Calculated properties

With DFT (r2SCAN), we obtain for Y2MnScS6 (P21/c) (at 600 K) a phonon frequency at 50% of cumulative κ_lat (grain size 100 nm) of 61 cm^-1 and a phonon frequency at 90% of cumulative κ_lat (grain size 100 nm) of 223 cm^-1.
Calculations on MnP-type ZrTe (Pnma) (at 300 K) with DFT (r2SCAN) yield a phonon frequency at 50% of cumulative κ_lat (grain size 100 nm) of 74 cm^-1 and a phonon frequency at 90% of cumulative κ_lat (grain size 100 nm) of 133 cm^-1.
With DFT (r2SCAN), we obtain for BaZn₃(BO₃)₂F₂ (P3̄, trigonal) (at 300 K) a phonon frequency at 50% of cumulative κ_lat (grain size 100 nm) of 61 cm^-1 and a phonon frequency at 90% of cumulative κ_lat (grain size 100 nm) of 225 cm^-1.
With DFT (r2SCAN), we obtain for Sc₃AlO₆ (Cmc2₁, orthorhombic) (at 300 K) a phonon frequency at 50% of cumulative κ_lat (grain size 100 nm) of 104 cm^-1 and a phonon frequency at 90% of cumulative κ_lat (grain size 100 nm) of 315 cm^-1.